Computed values

## bare Cr2O3(01-12) surface, top Cr atom (originally bonded to 5 O) carrying 1 CH3COO (the surface has 1 H on its O atoms), 1.32 nm² slab cell
r2SCAN+rVV10 results
Bader charge of the Cr atom: 1.86 e
total Bader charge of the ligands: -0.69 e
outward displacement of the Cr atom: 0.10 Å
length of the Cr atom's shortest bond to the surface: 1.91 Å
number of the Cr atom's remaining bonds to the surface: 5

## rhombohedral YOF (R-3m, #166), Cr interstitial
DFT-r2SCAN results
remark: this charge state isn't settled; may be far off, from a poor partition
Bader charge of the Cr atom (defect charge -2): 0.72 e

## CrF3(01-12), fivefold site, top Cr atom (originally bonded to 5 F) carrying 2 NMe2 (the surface has 2 F fewer), 1.27 nm² slab cell
r2SCAN+rVV10 results
remark: a state may be metastable; another spin state is close in energy
Bader charge of the Cr atom: 1.87 e
total Bader charge of the ligands: -0.69 e
outward displacement of the Cr atom: 2.28 Å
length of the Cr atom's shortest bond to the surface: 1.92 Å
number of the Cr atom's remaining bonds to the surface: 2

## Si2CN4 (Aea2), interstitial Cr
DFT-r2SCAN results
remark: this charge state isn't settled
Bader charge of the Cr atom (defect charge +1): 1.41 e